quartz (SiO2) (space group P3_221, #154), V_{Si}-P_{Si} associate, spin-polarized, total moment 1 μB at charge state -2 and 0 μB at charge state -3, not the lowest-energy structure but a metastable one at charge state -3 | r2SCAN + one-dimensional multiphonon theory with HSE06 coupling (remark: one charge is never the lowest (negative U); an unsure charge correction; one vibration describes it poorly; the repulsion is overstated; such values missed their lab check badly, and real capture can be far faster) | direct multiphonon electron capture cross-section at 300 K, charge state -2: 9.4e-23 cm²
pristine AlN (10-10) facet, C atom (bonded to H, 2 C and Co; one of 5 alike) of intact adsorbed CoCp(CO)2, adsorbed at a surface density of 1.08 × 10¹⁴ per cm² | PBEsol ΔSCF on r2SCAN+rVV10 geometries (remark: not checked against measurements) | core-level C 1s binding-energy shift (relative to C bonded to H, 2 C and Co in gaseous CoCp(CO)2): -0.84 eV
amorphous HfO2 with 6.7 F per nm², F atom (in ClF; bonded to Cl, and to Hf of the surface) of reacted ClF3 (split into ClF2 (on Hf) and F (on Hf)), coverage 0.84 per nm² | r2SCAN ΔSCF on r2SCAN+rVV10 geometries (remark: not checked against measurements; one small patch, and a learned potential made the glass; the surface is metastable, as it has a lower form; other products may be lower) | initial-state contribution to the F 1s XPS shift relative to F bonded to Cl in the isolated ClF3 molecule, averaged over 3 such atoms: -0.42 eV
AlSb (F-43m) at a substitutional C doping level of 5.4×10²⁰ cm⁻³ (Sb-site dopant fraction x = 3.12%), non-SOC calculation, ordered array of charge-neutral dopants, undoped r2SCAN+rVV10 cell parameters | HSE06 on r2SCAN geometries (remark: this method missed its lab check) | computed host band gap change from the same number of free holes alone (jellium countercharge, no dopant atoms): 0.001 eV | hole optical mass in the jellium-doped pure host at equal carrier density: 0.412 m_e | bare plasma energy of the undoped host with the same number of holes in jellium: 1.34 eV
Al(111) (clean surface), ordered monolayer of the phosphonic acid C6H7O3P (R-PO(OH)2 → RPO3* + H2, R = phenyl), Γ = 4.84 molecules nm⁻², 2/cell | BEEF-vdW on rev-vdW-DF2 geometries (remark: this kind of calculation missed its lab check; such changes were mostly too negative; a thicker slab binds a little more weakly; the molecules pull a cation off the surface, and may etch it) | WF shift vs. uncoated substrate: -1.73 eV
amorphous InGaZnO4 surface model (OH coverage = 6.9 nm⁻²), band of the Ga-O stretch of O bonded to two Ga and In (mixed with the In-O stretch of O bonded to two Ga and In; one mode per cell) at the reacting site after the step O-GaMe2* + H2O → O-GaMe(OH)* + CH4 (earlier: GaMe3 binds at O-H and loses Me as CH4), A_cell = 1.2 nm² | rev-vdW-DF2 (remark: not checked against measurements; one small patch, and a learned potential made the glass; the product may have lower forms) | per-cell infrared absorption intensity for light polarized normal to the surface: 14 km/mol
zincblende AlAs, H_{i}-V_{Al} associate, charge -2, C3v symmetry, local vibrational mode: the 2nd highest of 2, a bend or wag of H across its bond to As, 2-fold degenerate | HSE06 at r2SCAN's lattice | harmonic wavenumber for a supercell of 64 lattice sites with single-k-point sampling: 535 cm⁻¹
a-InZnO (In:Zn = 5:1), O atom (bonded to 3 In; 3.06 Å from the defect) at interstitial H (charge +1; as a hydroxyl; nearest metals Zn at 2.4 Å, In at 2.6 Å, In at 2.7 Å, In at 2.8 Å and Zn at 2.8 Å) | LAK on r2SCAN geometries (remark: such values missed their lab check; a learned potential made the glass; the sign means little, as η is near 1) | C_Q(¹⁷O): 2.60 MHz
Si-O hydrolysis step in acidic wet etching of low-k OSG (modeled by the Si(CH3)F2-OSiH3 cluster) with aqueous H3O⁺, with 3 extra explicit water molecules and 1 M etchant, via an associative route | ωB97M-V/SMD//B3LYP-D4 (remark: this method missed its lab check; the change with temperature is unreliable; probably too high, as the hydronium must stay beside the bond) | ΔG‡ at 80 °C (maximum rise in G from the reactants or any prior minimum): 109.0 kJ/mol | common logarithm of the transition-state theory (TST) rate per bond per second in 1 molar etchant at 80 °C: -3.3 | ΔG‡ at 160 °C (maximum rise in G from the reactants or any prior minimum): 125.8 kJ/mol | common logarithm of the transition-state theory (TST) rate per bond per second in 1 molar etchant at 160 °C: -2.2
GaN(0001)–HfO2 interface structure, O atom (bonded to 1 N at 1.48 Å and 2 Hf at 2.35 to 2.40 Å; 1.5 Å from the defect's centre; 0.4 Å into the amorphous HfO2 from the interface at the N face (000-1) of GaN) at an N dangling bond (backed by three Ga) (charge +1; 0.9 Å into the GaN from the interface at the N face (000-1) of GaN) in a stack | PBEsol ΔSCF on HSE06 geometries (remark: atoms' shifts narrowly missed their lab check; one small model of the interface; the defect has rebonded away from its first site) | O 1s binding energy shift with respect to the same atom without the defect: 1.54 eV | initial-state O 1s binding energy shift relative to the same atom in the defect-free structure: 1.57 eV | contribution of final-state screening to the oxygen 1s XPS shift compared with the same atom without the defect: -0.03 eV
2H-WSe2, point defect Re_{W}, 2H, expt. lattice, -1 charge state | DFT (r2SCAN) (remark: such values missed their lab check, which had only other elements) | initial-state Se 3d core-level binding energy shift relative to the pristine crystal, averaged over 4 atoms at 2.5 Å from the defect center (lower value of 2 inequivalent site types at that distance): -0.34 eV | average initial-state Se 3d core-level shift (CLS, binding-energy scale) from pristine bulk for 2 atoms in the shell 2.5 Å from the defect center, higher in value of the shell's 2 environments: -0.23 eV | initial-state chemical shift of the W 4f binding energy with respect to the defect-free host, averaged over 2 atoms located 3.0 Å from the center of the defect: -0.26 eV | initial-state chemical shift of the W 4f binding energy with respect to the defect-free host, averaged over 2 atoms located 3.3 Å from the center of the defect: -0.21 eV | initial-state chemical shift of the W 4f binding energy with respect to the defect-free host, averaged over 2 atoms located 3.6 Å from the center of the defect: -0.54 eV | initial-state chemical shift of the Se 3d binding energy with respect to the defect-free host, averaged over 3 atoms located 4.0 Å from the center of the defect: -0.27 eV
rocksalt MgO, Sc_{Mg}-Li_{Mg} associate, lowest-energy configuration for each charge state | DFT (r2SCAN) (remark: not checked against measurements) | lowest eigenvalue of the elastic dipole tensor in charge state 0 (positive for lattice expansion): 2.8 eV | intermediate eigenvalue of the elastic dipole tensor in charge state 0 (positive for lattice expansion): 3.2 eV | highest principal component of the elastic dipole tensor, P_max (charge state 0, positive for expansion of the host): 3.5 eV
Ir(111) (clean surface), ordered monolayer of the carboxylic acid C9H18O2 (R-COOH → RCOO* + ½ H2, R = octyl), Γ = 5.24 molecules nm⁻², 1/cell | optB88-vdW on rev-vdW-DF2 geometries (remark: not checked against measurements; noisy by about 0.05 eV) | work function of the bare surface: 5.77 eV
wurtzite GaN, F_{N}-As_{N} associate, total spin moment of 1 μB in the +1 charge state and 0 μB in the 0 charge state | HISS (remark: one charge is never the lowest (negative U); such values missed their lab check) | vertical optical emission energy, conduction band to defect, charge +1 before capture: 0.49 eV | vertical electron photoionization energy of the defect in charge state 0: 2.78 eV | vertical PL energy, valence band hole captured by the defect at q = 0: 1.28 eV | vertical valence-band-to-defect transition energy, initial charge +1: 3.57 eV
bare Rh(111), ordered monolayer of the carboxylic acid C12H24O3 (R-COOH → RCOO* + ½ H2, R = 11-hydroxyundecyl), 5.36 molecules per nm², 1 per cell | r2SCAN+rVV10 on rev-vdW-DF2 geometries (remark: not checked against measurements) | SAM formation energy per molecule vs the unfunctionalized surface and gas-phase precursor (negative if exothermic): -1.88 eV | work function of the bare surface: 5.25 eV
4H-SiC, point defect Ru_{i}, total spin moment of 0 μB in the +2 charge state and 1 μB in the +1 charge state | DFT (r2SCAN) (remark: such values missed their lab check) | reorganization energy in charge state +2, from the optimized geometry of charge state +1: 0.36 eV | Huang–Rhys factor on the q = +2 potential energy surface, starting from the q = +1 structure: 5.8 | effective harmonic phonon energy of the q = +2 potential energy curve in the +2/+1 configuration coordinate diagram: 53 meV | reorganization energy in charge state +1, from the optimized geometry of charge state +2: 0.24 eV | Huang–Rhys factor on the q = +1 potential energy surface, starting from the q = +2 structure: 4.3 | effective harmonic phonon energy of the q = +1 potential energy curve in the +2/+1 configuration coordinate diagram: 42 meV
reaction of the F⁻ anion with the silicon nitride model compound SiF3-N(SiH3)2 to break the Si–N bond under aqueous conditions, with 2 extra explicit water molecules and 1 M etchant, via an associative route | ωB97M-V/C-PCM//B3LYP-D4 (remark: this method missed its lab check; no saddle was found, so a constrained structure stands in for it) | first transition-state free energy referenced to the reactants at infinite separation (silicon–fluorine bond formation, 25 °C): 36.8 kJ/mol
baddeleyite (ZrO2), Ti_{Zr}-Ca_{Zr} associate, charge -1, spin 1/2, about C1 symmetry, nucleus: Zr with 7 O at 2.05 to 2.22 Å, 2.2 Å from the atom with the most spin | r2SCAN on HSE06 geometries (remark: this charge is never the stable one; the isotropic part lacks core polarization; in a test radical the isotropic part was over 25% off the all-electron value) | axial hyperfine parameter b of ⁹¹Zr (defined by A∥ = a + 2b): 0.37 MHz
BAs (F-43m) at a substitutional C doping level of 5.7×10²⁰ cm⁻³ (B-site dopant fraction x = 1.56%), neutral dopants in a periodic supercell, undoped r2SCAN lattice parameters, without SOC | TASK on r2SCAN geometries (remark: not checked against measurements; its carriers are neither clearly free nor bound) | ΔE_V on doping (host-core aligned): -0.035 eV | Bloch spectral weight of the VB edge: 99 % | C-projected weight of the valence-band edge: 0.7 % | doping-induced conduction band edge shift (aligned at the host cores): -0.093 eV | remaining spectral weight at the bottom of the conduction band: 90 % | CBM weight on C: 5.3 %
ZrO2 (polar orthorhombic Pca2₁) doped with Zn on 3.12% of the cation sublattice and charge-balanced by vacancies on 1.56% of O sites, (111)-oriented film at +2% epitaxial strain, biaxial, one Zr31ZnO63 special quasirandom structure, uniform switching in which polar layers become spacers and vice versa | r2SCAN+rVV10 (remark: this method missed its lab check; real films switch at far lower fields) | E_c,int from the path's maximum slope, forward direction: 5.8 MV/cm | intrinsic coercive field from max. dE/dP along the path, backward switching: 4.8 MV/cm
atomic F adsorbed on Al-terminated Al3Ta(110) precovered with 2.9 I per nm², 1.4 nm² cell | r2SCAN+rVV10//rev-vdW-DF2 (remark: the same calculation in rev-vdW-DF2 missed its lab check on clean surfaces) | adsorption energy E_ads (negative = bound): -5.24 eV | weakening of adsorption relative to the clean surface (positive if weaker): 0.18 eV
amorphous phase of In-Ga-Zn-O with 5:1:6 cation stoichiometry, In atom (with a share of the trapped electrons; neighbours O at 2.17, 2.19, 2.20, 2.27 and 2.38 Å; nearest metal Zn at 2.71 Å; 2.01 Å from the defect) at an O vacancy holding one H (charge -1; as H on metal; the missing O was bonded to 1 In, 1 Ga and 2 Zn; nearest metals Ga at 1.5 Å, Zn at 1.9 Å, In at 2.0 Å, Zn at 2.7 Å and Zn at 2.8 Å) | HSE06 ΔSCF on r2SCAN geometries (remark: not checked against measurements; a learned potential made the glass; it may ionize in a larger cell; metals trap two of the electrons, and in HSE06 such forms are almost never as stable as charge +1; without the cell's charged background, about 0.2 eV higher per unit of positive charge) | In 3d binding energy relative to the average for indium in the defect-free film: -0.19 eV
β-Ga2O3(010) surface without terminating groups, etch step *Ga + *OH + HF(g) → *Ga-F + H2O(g) (HF turning OH into H2O; once the site has reacted with 1 HF), 1.37 nm² slab model | rev-vdW-DF2//r2SCAN+rVV10 (remark: not checked against measurements; the surface is metastable, as it has a lower form) | reactant adsorption energy (negative if bound): -0.31 eV | reaction energy from separated reactants to separated products: 0.42 eV | ΔE (separated reactants → adsorbed products): -1.14 eV
HBr adsorbate on the clean (110) face of rutile-structured GeO2, coverage 0.93 per nm², reacted: split into Br (on Ge) and H (on O), 1 Br-H bond opened | r2SCAN+rVV10 | change in nonlocal dispersion energy on adsorption: -0.24 eV
dimerized Si(100)-(2×1) slab with one Si–OH and one Si–H bond per dimer (all Si–OH on the same side of the row), band of the Si-H stretch of SiH bonded to three Si (one mode per cell) at the reacting site before the step O-H* + O-HfCl3* → (O)2HfCl2* + HCl (earlier: HfCl4 binds at O-H and loses Cl as HCl), A_cell = 1.2 nm² | rev-vdW-DF2 | ω_harm: 2111 cm⁻¹
InP (space group F-43m, #216), substitutional Mn solute on the In site at a coherent (111) twin boundary, rotation-type twin, total supercell charge -1 | r2SCAN (VASP) (remark: not checked against measurements; a relaxation didn't converge; uncertain by about 0.005 eV from the potential step across the fault) | dopant segregation energy at the site closest to the fault plane, taken from the side of the polar fault with the lower dopant energy, negative values meaning segregation is favored: 0.005 eV | dopant segregation energy at the most favorable site near the fault, taken from the side of the polar fault with the lower dopant energy, negative values meaning segregation is favored: -0.001 eV
a-GaZnO (Ga:Zn = 5:1), O atom (bonded to 3 Ga at 1.83 to 1.93 Å), defect-free quenched configuration #3 | HSE06 on r2SCAN geometries (remark: such values missed their lab check; a learned potential made the glass) | C_Q(¹⁷O): 5.92 MHz
amorphous In-Ga oxide (In:Ga = 3:1), O atom (of a hydroxyl; neighbours In at 2.18 Å (which has 6 O), In at 2.20 Å (5 O), In at 2.33 Å (6 O); H at 0.971 Å; 0.97 Å from the defect) at interstitial H (charge +1; as a hydroxyl; nearest metals In at 2.7 Å, In at 2.7 Å, In at 2.8 Å, Ga at 3.1 Å and In at 3.5 Å), 1 eV broadening, energy scale calibrated to ZnO's measured peak | r2SCAN with a full core hole (remark: not checked against measurements; a learned potential made the glass) | oxygen K-edge photoabsorption cross section at peak 1 of 2: 1.62 Mb | O K-edge XANES peak height (absolute cross section, 2nd of 2 peaks): 0.71 Mb
a-InZnO (In:Zn = 1:3), Zn atom (neighbours O at 2.01, 2.04, 2.05 and 2.13 Å; H at 1.76 Å; nearest metal Zn at 2.78 Å; 1.76 Å from the defect) at an O vacancy holding one H (charge +1; as H on metal; the missing O was bonded to 1 In and 3 Zn; nearest metals Zn at 1.8 Å, Zn at 2.0 Å, In at 2.4 Å, Zn at 2.5 Å and Zn at 3.0 Å) | DFT (r2SCAN) (remark: such values missed their lab check; a learned potential made the glass) | nuclear quadrupole coupling constant C_Q of ⁶⁷Zn: -17.9 MHz | electric field gradient asymmetry parameter: 0.15
bare (110)-oriented Mo, band of the bend of CH bonded to two C and Co (mixed with the C-C stretch of CH bonded to two C and Co; the 3rd highest in wavenumber of 6 such; 2 modes per cell) at the reacting site after the step CoCp(CO)2 → Co(C5H5)(CO)* + CO*, A_cell = 1.1 nm² | DFT (PBEsol) (remark: not checked against measurements; the product may have lower forms) | per-cell infrared absorption intensity for light polarized normal to the surface: 0.3 km/mol
TiN(111), with a full layer of F in the places of the next N, recoil ejection of N from the surface, N bonded to 6 Ti atoms of the slab and 2.45 Å lower than the highest atom, initial velocity along the outward normal, 0.93 nm² supercell, T = 0 K | r2SCAN molecular dynamics (remark: not checked against measurements; it probably has to squeeze past another atom; from the kinematics of one elastic head-on hit from behind, so not a sputtering threshold) | E_min for He ions to deliver the threshold recoil: 24.8 eV | E_min for Ne ions to deliver the threshold recoil: 17.7 eV | E_min for Ar ions to deliver the threshold recoil: 22.3 eV | E_min for Kr ions to deliver the threshold recoil: 34.9 eV | E_min for Xe ions to deliver the threshold recoil: 49.2 eV | threshold electron energy for knock-on ejection: 99.6 keV
hydroxylated α-Al2O3(0001), with 15.3 bridging OH per nm², N atom (in a molecule with no bond to the surface; bonded to C and W; one of 2 alike) of intact adsorbed W(NtBu)2(NMe2)2, coverage 0.73 per nm² | HSE06 ΔSCF on r2SCAN+rVV10 geometries (remark: its lab check passed, but had no case like this) | N 1s core-level binding energy (CLBE, from the surface's pre-adsorption vacuum level, aligned to one measured peak): 401.53 eV